Simulation summary

## β-silicon nitride, initial structure: P63/m
non-SCC DFTB (tight binding) results
ΔE relative to P31c: -2.90 meV atom⁻¹